{"formula": "layered hexagonal AlN doped with 12.5 cat% Sc, held flat", "case": "fully relaxed Al42Sc6N48 supercell, one special quasi-random structure", "xc": "LDA", "remark": "not checked against measurements", "energy relative to the wurtzite phase [meV per formula unit]": 112.0}
{"formula": "zinc blende GaN with Gd on 33.3% of the cation sites", "case": "stress-free, one quasi-random Ga32Gd16N48 cell", "xc": "PBEsol", "remark": "not checked against measurements", "energy relative to the wurtzite phase [meV per formula unit]": 60.4}
{"formula": "Y-substituted GaN in the zinc blende structure, with an Y cation site fraction of 33.3%", "case": "fully relaxed Ga32Y16N48 supercell, one special quasi-random structure", "xc": "HSE06 on r²SCAN+rVV10 geometries", "remark": "not checked against measurements", "energy relative to the wurtzite phase [meV per formula unit]": 77.1}
{"formula": "layered hexagonal AlN doped with 29.2 cat% Sc, held flat", "case": "fully relaxed Al34Sc14N48 supercell, one special quasi-random structure", "xc": "r2SCAN", "remark": "not checked against measurements", "energy relative to the wurtzite phase [meV per formula unit]": 107.5}